[LAK on r2SCAN geometries] InGaZnO₄ (amorphous, low density, 4.75 g/cm³), O atom (bonded to 1 In, 1 Ga and 1 Zn; to 2 In, 1 Ga and 1 Zn without the defect; 2.68 Å from the defect) at interstitial H (charge -1; as a hydroxyl; nearest metals Ga at 2.5 Å, Zn at 2.5 Å, Ga at 2.9 Å, Zn at 2.9 Å and Zn at 3.2 Å) (remark: such values missed their lab check; a learned potential made the glass; metals trap two of the electrons, and in HSE06 such forms are almost never as stable as charge +1; includes a lasting rearrangement of the glass): ¹⁷O quadrupole coupling constant (C_Q) = 4.52 MHz